compound & symmetry & case & method & remark & result & experiment \\
\hline
GaAl2P3 & P3m1 & at 2 GPa & MS0 & - & volume 20.1 Å³/atom & - \\
MgZr6Al & P4/mmm & - & EAM (force field) & - & elastic constant C44 45.74 GPa; Poisson's ratio (Hill average) 0.370; longitudinal speed of sound in a polycrystal 4.861 km/s; transverse speed of sound in a polycrystal 2.207 km/s; elastic Debye temperature 262.6 K & - \\
Tl3H2Cl & Immm & at 1.5 GPa & PBEsol+D3(BJ) & - & density of states within about 0.2 eV of the Fermi level 0.231 states/eV per atom & - \\
Rb2Na2MgZn3As4 & Fmm2 & at 1.5 GPa & r2SCAN+D3(BJ) & - & volume 23.2 Å³/atom & - \\
AgZn2InO4 & I-42m & - & PBEsol+U & - & volume 13.0 Å³/atom & - \\
TiCuGe & P4/nmm & - & optB88-vdW & - & density of states within about 0.2 eV of the Fermi level 0.502 states/eV per atom & - \\
YInCu & I4mm & - & PBEsol & - & lowest optical phonon at the zone centre (negative if imaginary) 111.2 cm⁻¹; resistivity from phonons at 300 K (in the basal plane) 23.52 μΩ cm; resistivity from phonons at 300 K (along c) 36.27 μΩ cm; electron-phonon coupling constant λ 0.479; electrons' mean free path at 300 K 4.793 nm & - \\
MnAl3 & Pm-3m & at 12 GPa & HISS & doubtful & lowest optical phonon at the zone centre (negative if imaginary) 243.8 cm⁻¹ & - \\
Sc3Pd2Ni & P4/mmm & -3% uniaxial strain along [110] & HSE06 & without LO-TO splitting & top optical phonon 263 cm-1 & - \\
MgGeAs2 & I-42d & - & r2SCAN & - & highest zone-centre vibration of the computed cell 293.3 cm⁻¹ & - \\
alpha-BeO & - & (11-20)-plane biaxial strain: +1.5% & PBE0 & - & calculated band gap 9.97 eV & unstrained BeO (P63mc): band gap 10.6 eV \\
CoPtGe & F-43m & in the RhPtGe lattice & HSE06 & - & density of states within about 0.2 eV of the Fermi level 0.405 states/eV per atom; spin polarisation near the Fermi level -11.69 %; largest spin moment on one atom 1.769 μB & - \\
ordered Sr3Sn0.5Si0.5O & Fm-3m & - & PBEsol & doubtful: the cell and its end members may not have kept one structure & energy of mixing from Sr3SnO and Sr3SiO in the Pm-3m structure 4.238 meV/atom & - \\
Sc2Nb2SnGe & Imma & - & HISS+SOC & - & calculated band gap 0.00 eV & - \\
Zr4TiZn & P4/mmm & - & r2SCAN+SOC & - & volume 20.7 Å³/atom & - \\
W2MoS5Te & Cm & - & HSE06+D3(BJ) & - & calculated smallest direct gap 1.899 eV; hole mass (harmonic mean over directions) 0.774 m_e & - \\